formula	space group	functional	heat of formation [eV atom⁻¹]
HfTiWC₂	No. 160	DFT-r2SCAN	-0.7